Crystal	Symmetry	System	Theory	Remark	Defect–dislocation interaction energy, attraction counted as positive, Fermi energy 0.23 eV above the valence band edge [eV]	Defect–dislocation interaction energy, attraction counted as positive, Fermi energy 0.93 eV above the valence band edge [eV]
elemental silicon (Si)	Fd-3m, no. 227	interstitial Ru at the Lomer edge dislocation, Burgers vector 1/2⟨110⟩, line along ⟨110⟩, glide plane (001), core structure: 5/7 ring, one defect per 15.4 Å of line	HSE06 on r2SCAN geometries	the same calculation in r2SCAN missed its lab check; the crystal between the cell's cores is strongly sheared	0.41	0.78